## YNbO4 [P21], +2.25% uniaxial strain along [001], other dimensions held
r2SCAN results
harmonic mean of the directional hole effective masses: 1.863 m₀

## Al1 Ga1 In1 P3 [Imm2]
PBEsol results
harmonic mean of the directional hole effective masses: 0.232 m₀
G_Hill: 42.17 GPa
Hill-averaged Young's modulus: 107.4 GPa
polycrystalline Poisson's ratio ν (Hill average): 0.273
calculated Vickers hardness (empirical relation): 6.367 GPa

## Br1 Ca2 Cl5 Cs2 [Cmmm]
rev-vdW-DF2 results
remark: doubtful
harmonic mean of the directional hole effective masses: 1.759 m₀

## 2H-molybdenum ditelluride, +1.2% uniaxial strain along [1-100]
vdW-DF-cx results
harmonic mean of the directional hole effective masses: 1.290 m₀
strain energy: 1.535 meV per atom
uniaxial tensile stress (negative in compression): 1.513 GPa

## ordered Hf0.5Zr0.5O2 [Pmmn], +2.4% biaxial strain in the (001) plane, other dimensions held
PBE results
remark: doubtful
harmonic mean of the directional hole effective masses: 1.450 m₀

## InNbC2 [P63mc], +1.2% biaxial strain in the (11-20) plane
PBEsol results
remark: doubtful
harmonic mean of the directional hole effective masses: 0.870 m₀

## Lu1 Rb1 Te2 [I4/mcm]
mBJ results
harmonic mean of the directional hole effective masses: 1.136 m₀

## Ge1 N4 Si2 [Cc], -2.25% biaxial strain in the (001) plane
LDA results
remark: doubtful
harmonic mean of the directional hole effective masses: 1.269 m₀

## Cd4 Pb2 S3 Se3 [P3m1]
r2SCAN results
harmonic mean of the directional hole effective masses: 0.910 m₀

## sulvanite-type copper niobium sulfide
LDA results
harmonic mean of the directional hole effective masses: 0.724 m₀

## Sc3InN4 [C2/m], +2.25% biaxial strain in the (001) plane
r2SCAN results
harmonic mean of the directional hole effective masses: 0.601 m₀

## MgCd2HgTe4 [Pm]
PBE+D3(BJ) results
harmonic mean of the directional hole effective masses: 0.203 m₀